compound	symmetry	functional	result
CaY2HfAs4	P2/m, No. 10	r2SCAN	V_zz at the Ca nucleus 0.30 ×10²¹ V/m²; asymmetry parameter of the electric field gradient at Ca 0.40; magnitude of e²qQ/h at the Ca site 0.292 MHz; frequency of the uppermost Ca NQR line 0.061 MHz; V_zz at the Hf nucleus -8.14 ×10²¹ V/m²; asymmetry parameter of the electric field gradient at Hf 0.22
Cu2PdSiTe4	I-42m, No. 121	r2SCAN+rVV10	V_zz at the Cu nucleus -0.58 ×10²¹ V/m²; asymmetry parameter of the electric field gradient at Cu 0.00; magnitude of e²qQ/h at the Cu site 3.07 MHz; frequency of the uppermost Cu NQR line 1.54 MHz; V_zz at the Pd nucleus 2.32 ×10²¹ V/m²; asymmetry parameter of the electric field gradient at Pd 0.00
La2(SeO4)3	C2/c, No. 15	r2SCAN	V_zz at the La nucleus -5.69 ×10²¹ V/m²; asymmetry parameter of the electric field gradient at La 0.22; magnitude of e²qQ/h at the La site 28.3 MHz; frequency of the uppermost La NQR line 6.04 MHz
Mo2Fe21B6	Fm-3m, No. 225	r2SCAN	V_zz at the Mo nucleus 0.00 ×10²¹ V/m²; V_zz at the B nucleus 0.35 ×10²¹ V/m²; asymmetry parameter of the electric field gradient at B 0.00; magnitude of e²qQ/h at the B site 0.348 MHz; frequency of the uppermost B NQR line 0.174 MHz
NiIrO4	I41md, No. 109	r2SCAN+U	V_zz at the Ni nucleus 1.01 ×10²¹ V/m²; asymmetry parameter of the electric field gradient at Ni 0.67; magnitude of e²qQ/h at the Ni site 3.97 MHz; frequency of the uppermost Ni NQR line 2.13 MHz
LaPuH2I4	P-6m2	r2SCAN+rVV10	V_zz at the La nucleus 5.81 ×10²¹ V/m²; asymmetry parameter of the electric field gradient at La 0.01; magnitude of e²qQ/h at the La site 28.9 MHz; frequency of the uppermost La NQR line 6.20 MHz
Co2PtSn4	R-3m, No. 166	r2SCAN	V_zz at the Co nucleus -3.51 ×10²¹ V/m²; asymmetry parameter of the electric field gradient at Co 0.36; magnitude of e²qQ/h at the Co site 35.7 MHz; frequency of the uppermost Co NQR line 7.55 MHz
Ti5Ru6Zn	Immm, No. 71	r2SCAN	V_zz at the Zn nucleus -0.17 ×10²¹ V/m²; asymmetry parameter of the electric field gradient at Zn 0.82; magnitude of e²qQ/h at the Zn site 0.508 MHz; frequency of the uppermost Zn NQR line 0.139 MHz